Calculated properties

We ran PBE0-D3(BJ)//ωB97X-D3(BJ) on the gas-phase ion-pair dissociation e⁻ + B(O)H → BO⁻ + H⁺ + e⁻ (remark: not checked against measurements) and found that its 0 K thermochemical threshold energy is 15.86 eV. When the gas-phase reaction MoO(NMe2)4 → MoO(NMe2)3 + NMe2 is calculated with a collision-limit estimate on ωB97M-V//PBE0-D3(BJ) (remark: not checked against measurements; unsure, as CCSD(T) disagrees), the common logarithm of an upper bound on the high-pressure-limit rate constant in s⁻¹ at 200 °C is 7.2, the common logarithm of an upper bound on the high-pressure-limit rate constant in s⁻¹ at 300 °C is 9.4 and the common logarithm of an upper bound on the high-pressure-limit rate constant in s⁻¹ at 400 °C is 11.0. When Nb_Mo defect in a free-standing 2H-MoSe₂ monolayer is calculated with rev-vdW-DF2, the stable charge state at midgap Fermi level is -1 e. We ran PBE0-D3(BJ) on r2SCAN+rVV10 geometries on the reaction Si-O + HF → Si-F + H-O of one molecule with one Si-O bond in amorphous phosphosilicate with a 1:8 phosphorus-to-silicon atom ratio (represented by Si₃₂P₄O₇₄) (lowest of all such bonds tested) (remark: the same calculation in r2SCAN+rVV10 missed its lab check on reaction energies; the glass is a bond-switching model) and found that its energy change on reaction, starting from the free gas and the gas-free glass (negative when favoured) is -0.85 eV. We ran LDA on rutile TiO2 with 1 Ge for Ti in 8 formula units ((101) film clamped to the lattice of RuO2, space group P-1, the ideal rutile cell's axes) (remark: not checked against measurements) and found that its unit cell parameter a is 4.566 angstrom, its b lattice parameter is 4.430 angstrom, its c is 2.925 angstrom, its V per formula unit is 29.58 Å³ and its largest departure of a unit-cell angle from 90° is 0.6 deg. We ran RPBE//rev-vdW-DF2 on the cleavage of Al(CH₃)₃* into Al(CH₃)₂* and CH₃* on the aluminum-terminated (001) face of theta-CuAl₂ already bearing 6.8 adsorbed CH₃ per square nanometer (slab cell with a surface area of 1.46 nm²) (remark: the surface itself rearranges; the layer rearranges into a higher form than its reference, and a lower one may exist; the reactant is unbound in this method, so this means little) and found that its activation energy from the adsorbed reactant is 2.19 eV. We ran r2SCAN on a V(O) center in monoclinic zirconia (at the O site with 4 Zr neighbors (average distance 2.21 Å), spin moment 1 μB in the +1 charge state and 0 μB in the 0 charge state, with the +1 charge state in a metastable structure) and found that its configuration-coordinate difference ΔQ between the q = +1 and q = 0 equilibrium geometries is 1.97 amu^½ Å and its maximum atomic displacement between charge states +1 and 0 is 0.09 angstrom. When a free pair of neutral scandium and yttrium atoms (lowest-energy state found, with respect to the isolated atoms) is calculated with scalar-relativistic r2SCAN (remark: not checked against measurements), the interatomic potential at 0.25 Å is 8716.7 eV, the interatomic potential at 0.3 Å is 5745.5 eV, the interatomic potential at 0.35 Å is 3992.0 eV, the interatomic potential at 0.4 Å is 2746.0 eV, the interatomic potential at 0.45 Å is 1950.4 eV and the interatomic potential at 0.5 Å is 1433.0 eV. When a Znᵢ center in 4H-silicon carbide (P6₃mc) (4H polytype, +2 charge state, defect concentration 1×10²⁰ cm⁻³, free-carrier scattering neglected, directionally averaged) is calculated with HSE06 (partly with r2SCAN force constants) + T-matrix and Boltzmann transport (remark: the same calculation in r2SCAN missed its lab check on dopants that give free carriers; the defect's scattering is probably a little low), the suppression of the phonon thermal conductivity at 300 K is 62 % and the defect contribution to the thermal resistivity at 300 K is 3.4 m K/kW. When interstitial Mn in diamond cubic Si (Fd-3m) (charge +1, spin 2, about C3v symmetry, nucleus: Mn with 10 Si at 2.40 to 2.78 Å, part of the defect and with the most spin) is calculated with HSE06 (remark: transition-metal guests' couplings missed their lab check; the orbital term is left out, and may be large), the ⁵⁵Mn A-tensor principal component (smallest in magnitude) is -91.7 MHz, the principal value of A(⁵⁵Mn) with the second-largest magnitude is -91.7 MHz, the ⁵⁵Mn principal hyperfine coupling constant (largest in magnitude) is -137 MHz and the core-polarisation part of the ⁵⁵Mn Fermi contact term is -227 MHz. When Ti-doped orthorhombic Pbcn HfO₂ with 3.12% of cation sites doped (relaxed lattice parameters and positions (zero stress), one Hf₃₁TiO₆₄ SQS, no configurational averaging) is calculated with HSE06 on r2SCAN+rVV10 geometries (remark: not checked against measurements), the highest occupied level relative to that of the polar Pca2_1 phase, aligned at the anions is -0.39 eV and the ΔE_CBM vs polar Pca21 phase (anion alignment) is 0.23 eV. We ran r2SCAN+rVV10 on polar orthorhombic (Pca21) HfO2 with Al on 6.25% of the cation sites and compensating vacancies on 1.56% of the O sites, with the dopants filling adjacent cation planes in turn, normal to the polar phase's c axis (stress-free, Hf30Al2O63 cell, uniform polarization reversal with the polar and spacer layers swapping roles) (remark: not checked against measurements; another path to the same state is lower) and found that its ferroelectric switching energy barrier is 76.4 meV per formula unit. When a free pair of neutral hydrogen and iodine atoms (lowest-energy spin-unrestricted solution found) is calculated with scalar-relativistic r2SCAN, the net number of unpaired spins at a separation of 1.2 Å is 0.00 and the net number of unpaired spins at a separation of 1.3 Å is 0.00. We ran r2SCAN on HSE06 geometries on Oᵢ–C(Al) in corundum (alumina) (charge +2, spin 1/2, about C1 symmetry, nucleus: Al with 6 O at 1.82 to 2.00 Å, 1.92 Å from the atom with the most spin) (remark: the isotropic part lacks core polarization) and found that its ²⁷Al Fermi contact coupling A_iso is -16.8 MHz and its axial part b of the aluminum-27 hyperfine interaction (A∥ = A_iso + 2b) is 0.80 MHz. We ran r2SCAN with HSE06 band edges on a Co(Al) center in ScAl₇N₈ (Cm) (ordered alloy, Wyckoff position 2a, coordinated by 4 N at an average distance of 1.91 Å) (remark: less sure for a partly filled d or f shell; the host's gap may be too narrow; this method missed its lab check) and found that its (1+/0) charge transition level above the VBM is 1.21 eV, its (1+/0) charge transition level below the CBM is 4.14 eV, its (0/1-) charge transition level above the VBM is 2.49 eV, its (0/1-) charge transition level below the CBM is 2.85 eV, its (1-/2-) charge transition level above the VBM is 4.80 eV and its (1-/2-) charge transition level below the CBM is 0.55 eV. When the aqueous oxidation of the Si-Si bond of SiH2(OH)-SiH2BH3⁻ (a cluster model of boron-doped silicon) by H2O2 (3 additional explicit water molecules, 1 M etchant, stepwise oxidation) is calculated with PBE0-D3(BJ)/SMD//B3LYP-D4 (remark: this method missed its lab check; the change with temperature is unreliable), the common logarithm of the transition-state theory (TST) rate per bond per second in 1 molar etchant at 80 °C is -5.0. When the reaction O-Hf(C5H5)(NMe2)2* + H → O-Hf(C5H5)(NMe2)* + HNMe2 (ligand's removal by a hydrogen atom; following O-H* + HfCp(NMe2)3 → O-Hf(C5H5)(NMe2)2* + HNMe2; the grafted Hf is bonded to one O of the surface) on α-cristobalite SiO₂(101) with 4.9 single Si-OH groups per nm² (in-plane supercell area 1.63 nm²) is calculated with rev-vdW-DF2//r2SCAN+rVV10 (remark: not checked against measurements), the energy of reaction from isolated reactants to isolated products, at the best site identified is -0.31 eV. When perovskite SrHfO₃ with 1 substitutional Hf_Sr and 1 V_Sr in 8 formula units (lowest-energy ordering found, stress-free Pmm2 structure) is calculated with HSE06 on r2SCAN+rVV10 geometries (remark: not checked against measurements), the calculated band gap E_g is 5.72 eV. When an isolated 1.77 nm thick (001) slab of niobium arsenide (I4₁md) (12 atomic layers thick, inequivalent surfaces, Nb termination on top, T = 300 K, current ∥ the more conductive in-plane ⟨100⟩ axis) is calculated with RPBE on rescaled r2SCAN geometries (remark: not checked against measurements), the ballistic conductance per unit width for a Fermi level shift of -0.2 eV is 8.57 G₀/nm, the ballistic conductance per unit width for a Fermi level shift of -0.1 eV is 7.04 G₀/nm, the ballistic conductance per unit width for a Fermi level shift of +0.1 eV is 5.46 G₀/nm and the ballistic conductance per unit width for a Fermi level shift of +0.2 eV is 4.67 G₀/nm. We ran r2SCAN+rVV10 on a cluster of 3 copper atoms on the ruthenium (0001) surface with a quarter monolayer of oxygen ordered (2×2) in hcp hollow sites (non-reacted adsorption configuration) (remark: this method missed its lab check; the slab's magnetism may be an artefact) and found that its energy of the heaped or upright form less the flat-lying form is 1.37 eV. When the gas-phase ion-pair formation e⁻ + C5F12 → n-C3F7⁻ + C2F5⁺ + e⁻ (parent molecule: perfluoropentane) is calculated with PBE0-D3(BJ)//ωB97X-D3(BJ) (remark: not checked against measurements), the 0 K thermochemical threshold energy is 10.92 eV. When 4H-SiC (P63mc) with Bi on 2.78% of the C sites (1.3×10²¹ cm⁻³) (periodic array of neutral dopants, site beside 4 Si (hexagonal), at the undoped r2SCAN lattice, site symmetry 3m, no spin-orbit coupling) is calculated with r2SCAN (remark: not checked against measurements; another form is close in energy, and other methods may prefer it; the valence band edge is ill-defined), the calculated mean energy of the second-lowest minority-spin impurity band in the gap (above the valence band edge) is 0.64 eV, the calculated bottom of the second-lowest minority-spin impurity band in the gap (above the valence band edge) is 0.26 eV, the calculated top of the second-lowest minority-spin impurity band in the gap (above the valence band edge) is 0.940 eV, the filling of the second-lowest minority-spin impurity band in the gap is 100 %, the share on Bi of the second-lowest minority-spin impurity band in the gap is 30 % and the fraction of the second-lowest minority-spin in-gap impurity band localized on the neighbors of Bi is 15 %. When the reaction RuOF₄(g) + Si₂H₆(g) → RuO(SiH₃)F₃(g) + SiH₃F(g) is calculated with PW6B95-D3(BJ)//ωB97X-D3(BJ) (remark: not checked against measurements; a species has a lower, rearranged form), the H(products) − H(reactants) at 298 K is -232.7 kJ/mol. When Ru on In's site in InAl7N8 (Cm) (an ordered alloy) is calculated with r2SCAN with HSE06 band edges (remark: such peaks were too low in GaN), the photoluminescence peak energy for radiative recombination of a valence-band hole with the defect in charge state 0 is 2.28 eV. We ran r2SCAN on Al on Os's site paired with one Os vacancy in Os2Al3 (I4/mmm) (remark: not checked against measurements; a lower path may exist; uses lower magnetic states in which it wasn't relaxed) and found that its activation volume of migration along the c axis is -1.1 Å³, its attempt frequency ν* along the c axis (Vineyard) is 6.4 THz and its magnitude of the imaginary frequency at the saddle point along c is 1.6 THz. When ZrSi (Cmcm) (stoichiometric crystal) is calculated with r2SCAN + transition-state theory with r2SCAN vibrations (remark: this method missed its lab check on diffusion in compounds; a lower path may exist), the E_a(Si, ∥ c, 300 °C) for net transport, non-tracer is 3.07 eV, the log₁₀ of the c-axis Si diffusivity for net mass transport (not the tracer diffusivity) in cm²/s at 100 °C is -43.4, the log₁₀ of the c-axis Si diffusivity for net mass transport (not the tracer diffusivity) in cm²/s at 300 °C is -28.9, the log₁₀ of the c-axis Si diffusivity for net mass transport (not the tracer diffusivity) in cm²/s at 400 °C is -24.9, the D_0 of Si for net transport (not tracer), ∥ c is 0.01 cm²/s and the ΔV* for Si diffusion ∥ c (net transport, not tracer) is 0.87 atomic volumes. We ran harmonic transition-state theory on rev-vdW-DF2 on the loss of the N(CH₃)₂ ligand from Mo(N(CH₃)₂)* to give Mo* + N(CH₃)₂* on the Si termination of Mo₃Si(110) (remark: this method missed its lab check on barriers) and found that its log10 of the forward rate constant in s⁻¹ at 200 °C is 5.2, its log10 of the forward rate constant in s⁻¹ at 300 °C is 6.6, its log10 of the forward rate constant in s⁻¹ at 400 °C is 7.6 and its common logarithm of the rate constant of the back reaction in s⁻¹ per site, at 300 °C and unit coverages is 10.6. When interstitial H in amorphous Ga-Zn oxide (Ga:Zn = 1:5) (150-atom sample no. 2) is calculated with r2SCAN + transition-state theory (remark: a learned potential made the glass; the activation energy is too high, to judge by measurements), the log10 of the defect diffusion coefficient in cm²/s at 100 °C, with the Fermi level at the CBM and trapping at charge -1 is -17.3, the log10 of the defect diffusion coefficient in cm²/s at 200 °C, with the Fermi level at the CBM and trapping at charge -1 is -13.9, the log10 of the defect diffusion coefficient in cm²/s at 300 °C, with the Fermi level at the CBM and trapping at charge -1 is -11.8 and the log10 of the defect diffusion coefficient in cm²/s at 400 °C, with the Fermi level at the CBM and trapping at charge -1 is -10.3. We ran DD-r2SCAN on V(Zr)–V(O) in HZO (Pc) (ordered alloy, ground-state structure in each charge state) (remark: the supercell may bias an open shell's anisotropy; not checked against measurements) and found that its dE_f/dε_∥ ((001) biaxial strain, tension positive, charge state -3, E_F = E_VBM) is -42 meV/% and its formation energy strain slope, uniaxial tension ∥ [100], q = -3, E_F − E_VBM = 0 is 52 meV/%. We ran r2SCAN on wurtzite Al0.75Sc0.25N with B on 8.33% of the cation sites ((0001) film at +2% biaxial strain, one quasi-random Al32Sc12B4N48 cell) (remark: not checked against measurements) and found that its static k value perpendicular to the c-axis at fixed strain is 9.95 and its ε_∥(0) for E ∥ c at fixed strain is 13.39. When V_Al-V_Hf divacancy in Al₃Hf (I4/mmm) (D0_22 structure) is calculated with r2SCAN (remark: this method missed its lab check on diffusion in compounds; a lower path may exist), the c-axis migration barrier is 2.43 eV and the Q∥c (formation plus migration), stoichiometric crystal at 300 °C is 6.37 eV. We ran rev-vdW-DF2 on the band of the rock of CH3 bonded to N (the 3rd highest in wavenumber of 3 such; 4 modes per cell) at the reacting site after the step N-H* + SiMe2(NMe2)2 → N-SiMe(NMe2)2* + CH4 on β-Si₃N₄(0001) with 6.0 NH₂/nm² and 6.0 NH/nm² (1.5 nm² per periodic cell) (remark: not checked against measurements; the product may have lower forms) and found that its IR intensity per cell from the dynamic dipole normal to the surface is 5.9 km/mol.